alluaudite-type NaFe3(PO4)3 by r2SCAN+U -> formation energy -2.22 eV atom⁻¹